Simulation summary

With r2SCAN, we obtain for YZrMnB6 [Pbam] an energy of formation of -0.8 eV/atom.
Calculations on CoGa2VTe6 [Pc, monoclinic] with r2SCAN+rVV10 yield an energy of formation of -0.3 eV/atom.
With r2SCAN, we obtain for W2RuSi3 [P3, trigonal] an energy of formation of -0.3 eV/atom.
With r2SCAN, we obtain for KNbTe2 [R-3m, rhombohedral] an energy of formation of -0.7 eV/atom.
With r2SCAN+rVV10, we obtain for Mn11As4Te5 [Cmme] an energy of formation of -0.5 eV/atom.
With r2SCAN, we obtain for SrSb2Te4 [R-3m, rhombohedral] an energy of formation of -0.6 eV/atom.
Calculations on ZrSnS4 [Imma, orthorhombic] with r2SCAN+rVV10 yield an energy of formation of -1.1 eV/atom.
With r2SCAN, we obtain for ScFe10Co5Be32 [F-43m, cubic] an energy of formation of -0.2 eV/atom.
Calculations on PtTi3O8 [Pmmm, orthorhombic] with HSE06 yield an energy of formation of -2.5 eV/atom.
Calculations on MgPtMoO6 [P-1, triclinic] with r2SCAN yield an energy of formation of -1.7 eV/atom.
With r2SCAN, we obtain for YMn2GeSi [I4mm, tetragonal] an energy of formation of -0.6 eV/atom.
With r2SCAN, we obtain for Ti2TaC [C2/m, monoclinic] an energy of formation of -0.5 eV/atom.